Simulation summary

DD-RSH-CAM predicts that P_Zn in zinc-blende ZnS has a distance from the P atom to its nearest neighbour, S (charge +3) of 2.06 Å, a displacement of the P atom from the lattice site (charge +3) of 0.01 Å, a distance from the P atom to its nearest neighbour, S (charge +1) of 2.20 Å, a displacement of the P atom from the lattice site (charge +1) of 0.26 Å, a distance from the P atom to its nearest neighbour, S (charge 0) of 2.25 Å and a displacement of the P atom from the lattice site (charge 0) of 0.86 Å.